Computed values

formula, system, method, remark, result
pristine Mo(110), "bis(acetylacetonato)dioxomolybdenum adsorbed on a full inhibitor layer of acetylacetone (enol) (bound by Hacac → C5H7O2* + ½ H2; 3.3 per nm²), in-plane cell area 1.54 nm²", r2SCAN+rVV10, -, nearest-neighbour distance from the molecule's O to inhibitor H 2.33 Å; precursor Mo height above the top non-hydrogen atom of the undisturbed layer 2.8 Å; net charge of the adsorbed molecule by Bader charge analysis -0.16 e
bare TiN(100) surface, "W(CO)6 adsorbed on a full inhibitor layer of butanethiol (bound by BuSH → C4H9S* + ½ H2; 5.6 per nm²), in-plane cell area 1.78 nm²", r2SCAN+rVV10, its electronic state is in doubt; the reference layer relaxed to a lower form, nearest-neighbour distance from the molecule's O to inhibitor H 2.53 Å; precursor W height above the top non-hydrogen atom of the undisturbed layer 4.1 Å; net charge of the adsorbed molecule by Bader charge analysis -0.02 e